DFT results

crystal & symmetry & case & theory & remark & result \\
\hline
full-Heusler Fe2TiSi & - & Ti vacancy, in the growth that favours it most & r²SCAN with HSE06 band edges & - & energy of formation for net charge +2 with the electron chemical potential at the VBM 2.01 eV; energy of formation for net charge +1 with the electron chemical potential at the VBM 2.39 eV; energy of formation for net charge 0 with the electron chemical potential at the VBM 2.79 eV; energy of formation for net charge -1 with the electron chemical potential at the VBM 3.58 eV; energy of formation for net charge -2 with the electron chemical potential at the VBM 4.71 eV; energy of formation for net charge -3 with the electron chemical potential at the VBM 5.39 eV \\
MoFe2P12 & Pbcn & Ge on P's site, site 8d at 0.17 0.02 0.8, in the growth that favours it most & r²SCAN with HSE06 band edges & - & defect formation energy with E_F halfway between the VBM and CBM 0.78 eV \\
MgB2C2 & Cmce, orthorhombic & B antisite on the C site, site 8f at 0 0.08 0.77 & r²SCAN with HSE06 band edges & further charges may be stable & number of singly occupied orbitals in the 0 charge state 1; number of singly occupied orbitals in the -1 charge state 0.00 \\
Fe3B0.75C0.25 & Pnma, orthorhombic & random solid solution & DFT (r2SCAN) & - & average iron–boron nearest-neighbour (NN) separation 2.19 angstrom; average iron–carbon nearest-neighbour (NN) separation 2.17 angstrom \\
ordered CuGa0.5Al0.5O2 & P-3m1, trigonal & N at the O position, site 2d at 1/3 2/3 0.09 & r²SCAN with HSE06 band edges & further charges may be stable & number of singly occupied orbitals in the 0 charge state 1; number of singly occupied orbitals in the -1 charge state 0.00 \\
Ag2CdSiSe3S & Cm, monoclinic & H interstitial & r²SCAN+rVV10 with HSE06 band edges & - & (+1/-1) level relative to the valence band maximum 1.04 eV; (+1/-1) level's depth below the conduction band minimum 0.48 eV \\
TiSn9O20 (titanium tin oxide) & C2/m, monoclinic & Ti interstitial, in the growth that favours it most & r²SCAN with HSE06 band edges & further charges may be stable & energy of formation for net charge +4 with the electron chemical potential at the VBM -6.97 eV; energy of formation for net charge +3 with the electron chemical potential at the VBM -4.61 eV \\
Cd2BeO3 (cadmium beryllium oxide) & Cmc21, orthorhombic & (110) surface, top layer O, then CdBeO & DFT (r2SCAN) & - & vertical relaxation of surface oxygen (negative towards the centre of the slab) -0.14 angstrom \\
Zr2InN MAX phase & - & (10-11) surface, top layer In, then Zr & DFT (r2SCAN) & - & work function Φ 3.68 eV \\
La0.75Y0.25AgSb2 & P4/nmm, tetragonal & random solid solution & r²SCAN+rVV10 & - & average lanthanum–silver nearest-neighbour (NN) separation 3.59 angstrom; average lanthanum–antimony nearest-neighbour (NN) separation 3.33 angstrom; average yttrium–silver nearest-neighbour (NN) separation 3.58 angstrom; average yttrium–antimony nearest-neighbour (NN) separation 3.27 angstrom \\
K3BS3 & P21/c, monoclinic & neutral S vacancy, site 4e at 0.35 0.19 0.9, S-rich & r²SCAN+rVV10 & - & formation energy before relaxation 4.36 eV; net magnetic moment change Δμ 0.0 μB \\
Pt2CrS6 & C2/m & - & r²SCAN+rVV10 & - & work function W of the 2D sheet 6.37 eV; monolayer total magnetic moment 2 μB per formula unit; single-layer thickness (outermost atoms, center to center) 2.70 angstrom; stacking period per layer in the parent crystal 5.39 angstrom; min. interlayer contact length 3.33 angstrom \\
LiCa2C3H & P4/mbm, tetragonal & B at the C position, site 2d at 0 0.5 0, in the growth that favours it most & r²SCAN with HSE06 band edges & further charges may be stable & energy of formation for net charge 0 with the electron chemical potential at the VBM 1.24 eV; energy of formation for net charge -1 with the electron chemical potential at the VBM 1.33 eV \\
Y2IrO6 (yttrium iridium oxide) & P21/c, monoclinic & (010) surface, top layer O, then O and Y, from the bulk band edges & DFT (r2SCAN) & - & electron affinity χ 5.50 eV \\
SrCuInS3 (strontium copper indium sulfide) & P21/m, monoclinic & Sr antisite on the In site, in the growth that favours it most & r²SCAN with HSE06 band edges & further charges may be stable & defect formation energy with E_F halfway between the VBM and CBM 0.17 eV \\
CsCl-type TiRh & - & (111) surface, top layer a half-occupied layer of Rh, then Ti & DFT (r2SCAN) & - & vertical relaxation of surface rhodium (negative towards the centre of the slab) -0.40 angstrom \\